Q: What does r²SCAN give for Ti8C4N3 (space group C2/m)?
A: The atomic volume is 10 A^3/atom.

Task: estimate the r²SCAN result for Li4RuSiO6 (space group C2).
Answer: atomic volume 8 A^3/atom

Q: What does r2SCAN+rVV10 give for Fe2TiTe3 (space group P21/m)?
A: The atomic volume is 24 A^3/atom.

Q: What does r²SCAN give for orthorhombic MgRu2P (space group No. 63)?
A: The atomic volume is 14 A^3/atom.

Q: What does r²SCAN give for Hf2Pd9Au (space group P4/mmm)?
A: The atomic volume is 16 A^3/atom.

Task: estimate the r²SCAN result for cubic Ti6Rh7Al16 (space group No. 225).
Answer: atomic volume 15 A^3/atom

Q: What does r²SCAN give for tetragonal ScCo2P2 (space group No. 129)?
A: The atomic volume is 13 A^3/atom.

Task: estimate the r²SCAN result for tetragonal Mg2Ir2Ge (space group No. 127).
Answer: atomic volume 17 A^3/atom

Task: estimate the r²SCAN result for YFeB4 (space group Pbam).
Answer: atomic volume 10 A^3/atom

Task: estimate the r²SCAN result for orthorhombic Hf5TiFe6 (space group No. 71).
Answer: atomic volume 15 A^3/atom

Q: What does r²SCAN give for SrCa2Pd2 (space group C2/c)?
A: The atomic volume is 29 A^3/atom.

Q: What does r²SCAN give for monoclinic K2MgPuS4 (space group No. 10)?
A: The atomic volume is 25 A^3/atom.